Computed values

cesium zirconate in Cmcm, #63 | DD-r2SCANH with spin-orbit coupling | lowest direct band-to-band transition energy minus band gap in DD-r2SCANH 0.00 eV
AuNa3S2 in R-3c, #167 | DD-r2SCANH with spin-orbit coupling | lowest direct band-to-band transition energy minus band gap in DD-r2SCANH 0.37 eV
LuAgSe2 in R3m | DD-r2SCANH with spin-orbit coupling | lowest direct band-to-band transition energy minus band gap in DD-r2SCANH 0.38 eV
Pb2LiBr5 in I4/mcm, #140 | DD-r2SCANH with spin-orbit coupling | lowest direct band-to-band transition energy minus band gap in DD-r2SCANH 0.00 eV
orthorhombic dicalcium silicide | DD-r2SCANH | lowest direct band-to-band transition energy minus band gap in DD-r2SCANH 0.00 eV
RbF2 in I4/mmm | DD-r2SCANH with spin-orbit coupling | lowest direct band-to-band transition energy minus band gap in DD-r2SCANH 0.00 eV
Ca2LiSiN3 in C2/m, #12 | DD-r2SCANH | lowest direct band-to-band transition energy minus band gap in DD-r2SCANH 0.27 eV
W2RbSbO8 in Cc, #9 | DD-r2SCANH with spin-orbit coupling | lowest direct band-to-band transition energy minus band gap in DD-r2SCANH 0.03 eV
lithium calcium silicate in Cm, #8 | DD-r2SCANH | lowest direct band-to-band transition energy minus band gap in DD-r2SCANH 0.10 eV
CsBiO2 in C2/c | DD-r2SCANH with spin-orbit coupling | lowest direct band-to-band transition energy minus band gap in DD-r2SCANH 0.00 eV
SnZrO4 in Pnc2, #30 | DD-r2SCANH with spin-orbit coupling | lowest direct band-to-band transition energy minus band gap in DD-r2SCANH 0.02 eV
aluminum arsenate in I41md, #109 | DD-r2SCANH with spin-orbit coupling | lowest direct band-to-band transition energy minus band gap in DD-r2SCANH 0.00 eV
UCo2O6 in P-31m, #162 | DD-r2SCANH with spin-orbit coupling | lowest direct band-to-band transition energy minus band gap in DD-r2SCANH 0.03 eV
brannerite-type MgV2O6 in C2/m | DD-r2SCANH | lowest direct band-to-band transition energy minus band gap in DD-r2SCANH 0.01 eV
CsSrBiO3 in P3 | DD-r2SCANH with spin-orbit coupling | lowest direct band-to-band transition energy minus band gap in DD-r2SCANH 0.15 eV
molybdenum ditelluride in P63/mmc, #194 | DD-r2SCANH with spin-orbit coupling | lowest direct band-to-band transition energy minus band gap in DD-r2SCANH 0.40 eV
mixed-valence perovskite AuCsCl3 | DD-r2SCANH with spin-orbit coupling | lowest direct band-to-band transition energy minus band gap in DD-r2SCANH 0.04 eV
NiAs-type barium oxide | DD-r2SCANH with spin-orbit coupling | lowest direct band-to-band transition energy minus band gap in DD-r2SCANH 0.21 eV